Q: What does HSE06 give for cubic LuNi4Al (F-43m)?
A: The enthalpy of formation is -0.40 eV/atom.